Simulation summary

formula  case  functional  remark  result
Si-C bond-breaking step in wet etching of low-k SiCOH (modeled by the Si(OH)3-CH3 cluster) by H3PO4 in water  microsolvated by 3 additional H2O, c(etchant) = 1 mol/L, dissociative path  ωB97M-V/SMD//B3LYP-D4  this method missed its lab check; the change with temperature is unreliable  free energy of activation ΔG_act (80 °C, max. rise from reactants or any prior minimum) 184.7 kJ/mol; log10 of the Eyring rate constant per bond (s⁻¹) at 80 °C and 1 M etchant -14.5; free energy of activation ΔG_act (160 °C, max. rise from reactants or any prior minimum) 201.4 kJ/mol; log10 of the Eyring rate constant per bond (s⁻¹) at 160 °C and 1 M etchant -11.3
reaction of H2SO4 with Ga(OH)2(H2O)–OGa(OH)2(H2O) (model compound for Ga2O3) that cleaves the Ga–O linkage in aqueous solution  with 3 extra waters treated explicitly, 1 mol L⁻¹ preassembled etchant, metal first coordinates the incoming group  ωB97M-V/SMD//B3LYP-D4  this method missed its lab check; the change with temperature is unreliable; the metal has fewer neighbors than in many solids, so may react far more easily than its film; the metal may hold too few waters; ωB97M-V's barriers on metals are below measured ones; forms with a further bridge, which can be much lower, were left out  free energy of activation ΔG_act (80 °C, max. rise from reactants or any prior minimum) 57.4 kJ/mol; log₁₀(k_TST/s⁻¹) per bond (80 °C, [preassociated etchant] = 1 M) 4.4; free energy of activation ΔG_act (160 °C, max. rise from reactants or any prior minimum) 58.6 kJ/mol; log₁₀(k_TST/s⁻¹) per bond (160 °C, [preassociated etchant] = 1 M) 5.9
hydrolysis of the Si–N bond in the silicon nitride cluster model Si(NH2)F2-NHSiH3 by water in aqueous solution  associative pathway in pure water, 3 extra explicit H2O  ωB97M-V/SMD//B3LYP-D4  this method missed its lab check; the change with temperature is unreliable; probably overstates the barrier, as another protonated group would leave first; another path, with a much lower barrier, may be taken instead; ωB97M-V's Si-N barriers are far below those from measured etch rates  free energy of activation ΔG_act (80 °C, max. rise from reactants or any prior minimum) 63.0 kJ/mol; per-bond log10 TST rate (rate in s⁻¹) in water alone at T = 80 °C 3.6; free energy of activation ΔG_act (160 °C, max. rise from reactants or any prior minimum) 67.0 kJ/mol; per-bond log10 TST rate (rate in s⁻¹) in water alone at T = 160 °C 4.9
Si-H scission by F⁻(aq) (SiGe model cluster: Si(GeH3)(SiH3)(OH)-H)  plus 3 explicit H2O, etchant conc. 1 M, proceeding associatively  ωB97M-V/SMD//B3LYP-D4  this method missed its lab check; the change with temperature is unreliable  free energy of activation ΔG_act (80 °C, max. rise from reactants or any prior minimum) 94.8 kJ/mol; log10 of the Eyring rate constant per bond (s⁻¹) at 80 °C and 1 M etchant -1.2
the aqueous cleavage of the Si-N bond of Si(OH)2-NH in the ring Si(OH)2NH(SiH2NH)2 (a cluster model of silicon nitride) by water (helped by H3PO4)  3 further explicit waters, etchant at 1 mol/L, associative path  ωB97M-V/SMD//B3LYP-D4  this method missed its lab check; the change with temperature is unreliable; ωB97M-V's Si-N barriers are far below those from measured etch rates  free energy of activation ΔG_act (80 °C, max. rise from reactants or any prior minimum) 51.0 kJ/mol; log10 of the Eyring rate constant per bond (s⁻¹) at 80 °C and 1 M etchant 5.3; free energy of activation ΔG_act (160 °C, max. rise from reactants or any prior minimum) 66.8 kJ/mol; log10 of the Eyring rate constant per bond (s⁻¹) at 160 °C and 1 M etchant 4.9
cleavage of the Si–C bond in Si(OH)3-CH2SiH3 (model cluster for SiC or SiCO) by aqueous HF2⁻  no further explicit waters, etchant at 1 mol/L, associative path  ωB97M-V/SMD//B3LYP-D4  this method missed its lab check; the change with temperature is unreliable; B3LYP-D4 and ωB97M-V disagree, so the saddle may be misplaced; with so few waters the separated reactants lie too high, so the etchant seems too reactive  free energy of activation ΔG_act (80 °C, max. rise from reactants or any prior minimum) 125.6 kJ/mol; log10 of the Eyring rate constant per bond (s⁻¹) at 80 °C and 1 M etchant -5.7
Si–Ge bond cleavage in SiH2(GeH3)-GeH3 (a cluster model of SiGe) by OH⁻ in aqueous solution  plus 3 explicit H2O, etchant conc. 1 M, proceeding associatively  ωB97M-V/SMD//B3LYP-D4  this method missed its lab check; the change with temperature is unreliable; ωB97M-V's barriers for Ge and SiGe are far above those from measured etch rates  free energy of activation ΔG_act (80 °C, max. rise from reactants or any prior minimum) 62.4 kJ/mol; log10 of the Eyring rate constant per bond (s⁻¹) at 80 °C and 1 M etchant 3.6
aqueous Si(OH)3-CH2SiH3 + F⁻ reaction (Si-C cleavage, SiC or SiCO cluster model)  plus 4 explicit H2O, etchant conc. 1 M, proceeding associatively  ωB97M-V/SMD//B3LYP-D4  this method missed its lab check; the change with temperature is unreliable  free energy of activation ΔG_act (80 °C, max. rise from reactants or any prior minimum) 147.7 kJ/mol; log10 of the Eyring rate constant per bond (s⁻¹) at 80 °C and 1 M etchant -9.0
the aqueous cleavage of the Si-N bond of Si(CH3)(NH2)2-NHSiH3 (a cluster model of SiCN) by acid hydrolysis with H3O⁺  3 further explicit waters, etchant at 1 mol/L, associative path  ωB97M-V/SMD//B3LYP-D4  this method missed its lab check; the change with temperature is unreliable; probably overstates the barrier, as another protonated group would leave first; ωB97M-V's Si-N barriers are far below those from measured etch rates  maximum Gibbs energy rise from the reactants or any on- or off-path minimum to a later transition state at 80 °C 74.6 kJ/mol; log10 of the Eyring rate constant per bond (s⁻¹) at 80 °C and 1 M etchant 1.8; maximum Gibbs energy rise from the reactants or any on- or off-path minimum to a later transition state at 160 °C 77.3 kJ/mol; log10 of the Eyring rate constant per bond (s⁻¹) at 160 °C and 1 M etchant 3.6
aqueous cleavage of the Ge-O bond of Ge(OH)3-OSiH3 (a cluster model of SiGe's oxide) by H2O2 (keeping its O-O bond)  plus 3 explicit H2O, etchant conc. 1 M, proceeding associatively  ωB97M-V/SMD//B3LYP-D4  this method missed its lab check; the change with temperature is unreliable  free energy of activation ΔG_act (80 °C, max. rise from reactants or any prior minimum) 82.9 kJ/mol; log10 of the Eyring rate constant per bond (s⁻¹) at 80 °C and 1 M etchant 0.6
Si-F bond cleavage in SiH2(SiH3)-F (cluster model of halogen-etched Si) by aqueous OH⁻  plus 3 explicit H2O, etchant conc. 1 M, proceeding associatively  ωB97M-V/SMD//B3LYP-D4  this method missed its lab check; the change with temperature is unreliable; rough, as its top isn't a saddle  free energy of activation ΔG_act (80 °C, max. rise from reactants or any prior minimum) 43.2 kJ/mol; log10 of the Eyring rate constant per bond (s⁻¹) at 80 °C and 1 M etchant 6.5
oxidation of the Ge–Ge bond in the germanium cluster model Ge(GeH3)2(OH)–GeH3 by peracetic acid in aqueous solution  one-step oxidation pathway at c_etchant = 1 M, model with 3 additional explicit H₂O  ωB97M-V/SMD//B3LYP-D4  this method missed its lab check; the change with temperature is unreliable; B3LYP-D4 and ωB97M-V disagree, so the saddle may be misplaced; probably too high, as this functional overestimates saddles with a long O-O bond; ωB97M-V's barriers for Ge and SiGe are far above those from measured etch rates  free energy of activation ΔG_act (80 °C, max. rise from reactants or any prior minimum) 142.5 kJ/mol; log10 of the Eyring rate constant per bond (s⁻¹) at 80 °C and 1 M etchant -8.2
aqueous cleavage of the Si-Si bond of SiH(OH)-SiH2 in the ring SiH(OH)(SiH2)3 (a cluster model of amorphous silicon) by HF2⁻  plus 3 explicit H2O, etchant conc. 1 M, proceeding associatively  ωB97M-V/SMD//B3LYP-D4  this method missed its lab check; the change with temperature is unreliable  free energy of activation ΔG_act (80 °C, max. rise from reactants or any prior minimum) 54.3 kJ/mol; log10 of the Eyring rate constant per bond (s⁻¹) at 80 °C and 1 M etchant 4.8
the aqueous cleavage of the Si-O bond of Si(OH)2F-OSi(OH)3 (a cluster model of SiO2) by water (helped by NH3)  3 further explicit waters, etchant at 1 mol/L, associative path  ωB97M-V/SMD//B3LYP-D4  this method missed its lab check; the change with temperature is unreliable  free energy of activation ΔG_act (80 °C, max. rise from reactants or any prior minimum) 52.3 kJ/mol; log10 of the Eyring rate constant per bond (s⁻¹) at 80 °C and 1 M etchant 5.1
cleavage of the Si–Si bond in the Si cluster model Si(SiH3)2F-SiH3 by HF in water  plus 3 explicit H2O, etchant conc. 1 M, proceeding associatively  ωB97M-V/SMD//B3LYP-D4  this method missed its lab check; the change with temperature is unreliable; the vibrations don't confirm a saddle  free energy of activation ΔG_act (80 °C, max. rise from reactants or any prior minimum) 98.5 kJ/mol; log10 of the Eyring rate constant per bond (s⁻¹) at 80 °C and 1 M etchant -1.7
aqueous cleavage of the Si-O bond of SiH-O at a corner of the cage Si4O6, whose other corners bear H (a cluster model of hydrogen silsesquioxane) by water (helped by H3PO4)  plus 3 explicit H2O, etchant conc. 1 M, proceeding associatively  ωB97M-V/SMD//B3LYP-D4  this method missed its lab check; the change with temperature is unreliable; a lower path may exist  free energy of activation ΔG_act (80 °C, max. rise from reactants or any prior minimum) 66.2 kJ/mol; log10 of the Eyring rate constant per bond (s⁻¹) at 80 °C and 1 M etchant 3.1; free energy of activation ΔG_act (160 °C, max. rise from reactants or any prior minimum) 82.0 kJ/mol; log10 of the Eyring rate constant per bond (s⁻¹) at 160 °C and 1 M etchant 3.1
silicon–oxygen bond rupture in a cluster model of P2O5–SiO2 glass, SiF3-OPO(OH)2, through acid hydrolysis with the H3O⁺ ion in aqueous media  plus 3 explicit H2O, etchant conc. 1 M, proceeding associatively  ωB97M-V/SMD//B3LYP-D4  this method missed its lab check; the change with temperature is unreliable; probably too high, as the hydronium must stay beside the bond  maximum Gibbs energy rise from the reactants or any on- or off-path minimum to a later transition state at 80 °C 39.3 kJ/mol; log10 of the Eyring rate constant per bond (s⁻¹) at 80 °C and 1 M etchant 7.1; maximum Gibbs energy rise from the reactants or any on- or off-path minimum to a later transition state at 160 °C 57.3 kJ/mol; log10 of the Eyring rate constant per bond (s⁻¹) at 160 °C and 1 M etchant 6.0
the aqueous cleavage of the Sn-O bond of Sn(OH)3-OSn(OH)3 (a cluster model of SnO2) by acid hydrolysis with H3O⁺  1 further explicit water, etchant at 1 mol/L, hydrolysis  ωB97M-V/SMD//B3LYP-D4  this method missed its lab check; the change with temperature is unreliable; the metal has fewer neighbors than in many solids, so may react far more easily than its film; the metal may hold too few waters; with so few waters the separated reactants lie too high, so the etchant seems too reactive; ωB97M-V's barriers on metals are below measured ones; forms with a further bridge, which can be much lower, were left out  free energy of activation ΔG_act (80 °C, max. rise from reactants or any prior minimum) 35.1 kJ/mol; log10 of the Eyring rate constant per bond (s⁻¹) at 80 °C and 1 M etchant 7.7; free energy of activation ΔG_act (160 °C, max. rise from reactants or any prior minimum) 35.7 kJ/mol; log10 of the Eyring rate constant per bond (s⁻¹) at 160 °C and 1 M etchant 8.7
hydrolysis of the Si–N bond in the silicon nitride cluster model Si(OH)3-N(SiH3)2 by water in aqueous solution  associative pathway in pure water, 3 extra explicit H2O  ωB97M-V/SMD//B3LYP-D4  this method missed its lab check; the change with temperature is unreliable; ωB97M-V's Si-N barriers are far below those from measured etch rates  free energy of activation ΔG_act (80 °C, max. rise from reactants or any prior minimum) 113.5 kJ/mol; per-bond log10 TST rate (rate in s⁻¹) in water alone at T = 80 °C -3.9; free energy of activation ΔG_act (160 °C, max. rise from reactants or any prior minimum) 130.2 kJ/mol; per-bond log10 TST rate (rate in s⁻¹) in water alone at T = 160 °C -2.7
aqueous VO(OH)2-OVO(OH)2 + F⁻ reaction (V–O cleavage, V2O5 cluster model)  3 additional explicit waters, etchant concentration 1 mol/L, via initial coordination of the entering group to the metal  ωB97M-V/SMD//B3LYP-D4  this method missed its lab check; the change with temperature is unreliable; the metal has fewer neighbors than in many solids, so may react far more easily than its film; the metal may hold too few waters; ωB97M-V's barriers on metals are below measured ones; forms with a further bridge, which can be much lower, were left out  free energy of activation ΔG_act (80 °C, max. rise from reactants or any prior minimum) 44.7 kJ/mol; log10 of the Eyring rate constant per bond (s⁻¹) at 80 °C and 1 M etchant 6.3
the aqueous cleavage of the B-O bond of [B(OH)F2-OSiH3]⁻ (a cluster model of borosilicate glass) by F⁻  3 further explicit waters, etchant at 1 mol/L, dissociative path  ωB97M-V/SMD//B3LYP-D4  this method missed its lab check; the change with temperature is unreliable; continuum solvation is poor at so high a charge  free energy of activation ΔG_act (80 °C, max. rise from reactants or any prior minimum) 141.4 kJ/mol; log10 of the Eyring rate constant per bond (s⁻¹) at 80 °C and 1 M etchant -8.0
the aqueous cleavage of the Ge-Si bond of GeH(SiH3)(OH)-SiH3 (a cluster model of SiGe) by water  3 further explicit waters, in pure water, direct path with no adduct  ωB97M-V/SMD//B3LYP-D4  this method missed its lab check; the change with temperature is unreliable; ωB97M-V's barriers for Ge and SiGe are far above those from measured etch rates  free energy of activation ΔG_act (80 °C, max. rise from reactants or any prior minimum) 175.4 kJ/mol; per-bond log10 TST rate (rate in s⁻¹) in water alone at T = 80 °C -13.1; free energy of activation ΔG_act (160 °C, max. rise from reactants or any prior minimum) 188.3 kJ/mol; per-bond log10 TST rate (rate in s⁻¹) in water alone at T = 160 °C -9.7
reaction of HF with Si(OSiH3)(OH)2–OH (model compound for SiO2) that cleaves the Si–O linkage in aqueous solution  plus 3 explicit H2O, etchant conc. 1 M, proceeding associatively  ωB97M-V/SMD//B3LYP-D4  this method missed its lab check; the change with temperature is unreliable  free energy of activation ΔG_act (80 °C, max. rise from reactants or any prior minimum) 66.1 kJ/mol; log10 of the Eyring rate constant per bond (s⁻¹) at 80 °C and 1 M etchant 3.1
aqueous cleavage of the Ga-O bond of Ga(OH)2(H2O)-OZn(OH)(H2O)2 (a cluster model of an oxide of In, Ga, Zn or Sn, such as IGZO or ITO) by HF with H3O⁺  with 3 extra waters treated explicitly, 1 mol L⁻¹ preassembled etchant, metal first coordinates the incoming group  ωB97M-V/SMD//B3LYP-D4  this method missed its lab check; the change with temperature is unreliable; the metal has fewer neighbors than in many solids, so may react far more easily than its film; the metal may hold too few waters; ωB97M-V's barriers on metals are below measured ones; forms with a further bridge, which can be much lower, were left out  free energy of activation ΔG_act (80 °C, max. rise from reactants or any prior minimum) 70.1 kJ/mol; log₁₀(k_TST/s⁻¹) per bond (80 °C, [preassociated etchant] = 1 M) 2.5